First-principles data

Within HSE06 with spin-orbit coupling, Bi3OTe3 (P63/m) is found to have a HSE06 band gap reduction due to spin-orbit coupling of 0.00 eV.

Within HSE06 with spin-orbit coupling, A15 BiNb3 is found to have a HSE06 band gap reduction due to spin-orbit coupling of 0.00 eV.

Within HSE06 with spin-orbit coupling, Bi2OY2 (C2/m) is found to have a HSE06 band gap reduction due to spin-orbit coupling of 0.00 eV.

Within HSE06 with spin-orbit coupling, AsCuTe (Pnma) is found to have a HSE06 band gap reduction due to spin-orbit coupling of 0.00 eV.

Pb6Se5 (C2/m) was studied in HSE06 with spin-orbit coupling, where its HSE06 band gap reduction due to spin-orbit coupling equals 0.00 eV.

Within HSE06 with spin-orbit coupling, Bi3GeS6 (Cmc21) is found to have a HSE06 band gap reduction due to spin-orbit coupling of 0.00 eV.

Sc2BiTe (Pbcm) was studied in HSE06 with spin-orbit coupling, where its HSE06 band gap reduction due to spin-orbit coupling equals 0.00 eV.

AuBiSb (C2) was studied in HSE06 with spin-orbit coupling, where its HSE06 band gap reduction due to spin-orbit coupling equals 0.00 eV.

Within HSE06 with spin-orbit coupling, Bi4Pb5 (C2/m) is found to have a HSE06 band gap reduction due to spin-orbit coupling of 0.00 eV.

Within HSE06 with spin-orbit coupling, PtBiSb (P213) is found to have a HSE06 band gap reduction due to spin-orbit coupling of 0.00 eV.

AgBiCa (P63mc) was studied in HSE06 with spin-orbit coupling, where its HSE06 band gap reduction due to spin-orbit coupling equals 0.10 eV.

PbTe2 (I4/mcm) was studied in HSE06 with spin-orbit coupling, where its HSE06 band gap reduction due to spin-orbit coupling equals 0.00 eV.

Within HSE06 with spin-orbit coupling, Au3Bi2Sn (Cmcm) is found to have a HSE06 band gap reduction due to spin-orbit coupling of 0.00 eV.

ScSe2Y (R3m) was studied in HSE06 with spin-orbit coupling, where its HSE06 band gap reduction due to spin-orbit coupling equals 0.00 eV.

AuGeTe (P213) was studied in HSE06 with spin-orbit coupling, where its HSE06 band gap reduction due to spin-orbit coupling equals 0.00 eV.

Within HSE06 with spin-orbit coupling, BiInS2 (P21/m) is found to have a HSE06 band gap reduction due to spin-orbit coupling of 0.20 eV.

As2BaBi (C2/m) was studied in HSE06 with spin-orbit coupling, where its HSE06 band gap reduction due to spin-orbit coupling equals 0.00 eV.

Within HSE06 with spin-orbit coupling, Y4BiS2 (Cmcm) is found to have a HSE06 band gap reduction due to spin-orbit coupling of 0.00 eV.

Within HSE06 with spin-orbit coupling, ordered Hg0.125Zn0.875TeO4 (C2) is found to have a HSE06 band gap reduction due to spin-orbit coupling of 0.06 eV.

ScIn2S4 (Imma) was studied in HSE06 with spin-orbit coupling, where its HSE06 band gap reduction due to spin-orbit coupling equals 0.00 eV.

Within HSE06 with spin-orbit coupling, AgPbSbTe3 (Imm2) is found to have a HSE06 band gap reduction due to spin-orbit coupling of 0.00 eV.